{"formula": "Ru2AgCu3(010) surface", "sg": "Amm2, no. 38", "case": "5.0 Å film", "xc": "HSE06", "density of states within about 0.2 eV of the Fermi level [states/eV per atom]": 0.505}
{"formula": "ZrTa5Nb4(101) surface", "sg": "P4/mmm, no. 123", "case": "9.7 Å film", "xc": "GGA-PBEsol", "surface energy [J/m2]": 2.51}
{"formula": "Ba2ZnBi2(100) surface", "sg": "Cmc21, no. 36", "case": "9.7 Å film", "xc": "LDA", "ionization energy [eV]": 3.69}
{"formula": "YInBi2(110) surface", "sg": "P4/mmm, no. 123", "case": "11.8 Å film", "xc": "r2SCAN+rVV10", "remark": "doubtful: it includes the strain energy of another functional's geometry", "surface energy [J/m2]": 0.60}
{"formula": "Ba2NiGe", "sg": "R3m, no. 160", "xc": "GGA-PBEsol", "density of states within about 0.4 eV of the Fermi level [states/eV per atom]": 0.843}
{"formula": "Mo2Ru3Ni", "sg": "P-6m2", "case": "W substituting for Mo, 25% W", "xc": "OFR2", "remark": "doubtful", "net spin moment of the cell [μB]": 0.958, "largest spin moment on one atom [μB]": 0.375}
{"formula": "InGa2Sb3", "sg": "Cc, no. 9", "xc": "HSE06+SOC", "calculated widest gap near the Fermi level [eV]": 0.393, "calculated gap between filled and empty levels [eV]": 0.393}
{"formula": "Hf4Zr2C3O2", "sg": "C2", "xc": "r²SCAN", "transverse speed of sound in a polycrystal [km/s]": 3.359, "elastic Debye temperature [K]": 467.6}
{"formula": "Y2Ir3PdGa4", "sg": "C222, no. 21", "case": "cobalt atom occupying an iridium lattice site (4-fold site), 1 in 9", "xc": "GGA-PBEsol", "density of states within about 0.4 eV of the Fermi level [states/eV per atom]": 0.558}
{"formula": "zinc-blende gallium nitride", "case": "scandium atom occupying a gallium lattice site, 1 in 16", "xc": "HSE06", "calculated widest gap near the Fermi level [eV]": 3.171, "calculated gap between filled and empty levels [eV]": 3.171, "experimental value": "undoped GaN (β, F-43m): band gap 3.23 eV (300 K, direct)"}
{"formula": "Pb3S2Se(010) surface", "sg": "C2/c, no. 15", "case": "6.3 Å film", "xc": "GGA-PBEsol", "surface energy [J/m2]": 0.60}
{"formula": "Y2Al3Si2(001) surface", "sg": "C2/m, no. 12", "case": "12.9 Å film", "xc": "MACE-MPA-0 (machine-learned potential)", "surface energy [J/m2]": 1.26}